CsKH2F4(100) surface (space group I422, No. 97), 5.9 Å thick
functional: GGA-PBEsol
remark: doubtful: the cells may differ in a second way, such as a distortion that only some of them made, so their differences needn't come from the stated change
minimum interatomic distance: 1.094 angstrom

NbReSi4 (space group C2/m)
functional: GGA-PBE
minimum interatomic distance: 2.631 angstrom

TaW2Mo2 (space group C2/m, No. 12)
functional: r²SCAN
minimum interatomic distance: 2.726 angstrom

TaAsP (space group P2/m, No. 10)
functional: GGA-PBE
minimum interatomic distance: 2.280 angstrom

Ga5P2As2Sb (space group Cm, No. 8)
functional: GGA-PBEsol
minimum interatomic distance: 2.352 angstrom

monoclinic InGaO3 (space group C2/m)
functional: GGA-PBEsol
minimum interatomic distance: 1.830 angstrom

GeSiO4 (space group Pc)
functional: GGA-PBEsol
minimum interatomic distance: 1.628 angstrom

Lu4S5O (space group C2, No. 5)
functional: r²SCAN
minimum interatomic distance: 2.229 angstrom

HfSnO4 (space group P21/c, No. 14)
functional: GGA-PBEsol
minimum interatomic distance: 2.058 angstrom

Ga3AlN4 (space group Cm)
functional: DFT-LDA
minimum interatomic distance: 1.879 angstrom

tantalum diarsenide (TaAs2) (space group C2/m, No. 12)
functional: GGA-PBE
minimum interatomic distance: 2.469 angstrom

GeSiC (space group C2/m, No. 12)
functional: GGA-PBE
minimum interatomic distance: 1.533 angstrom

Mg2Cd2HgTeSe4(100) surface (space group C2, No. 5), 14.5 Å thick
functional: r²SCAN
remark: doubtful: the cells may differ in a second way, such as a distortion that only some of them made, so their differences needn't come from the stated change
minimum interatomic distance: 2.414 angstrom

Li2ScAg2 (space group C2/m, No. 12)
functional: GGA-PBEsol
minimum interatomic distance: 2.550 angstrom

Ni2Cu5 (space group C2/m, No. 12)
functional: GGA-PBE
minimum interatomic distance: 2.513 angstrom

AuAg3 (space group C2/m, No. 12)
functional: DFT-LDA
minimum interatomic distance: 2.802 angstrom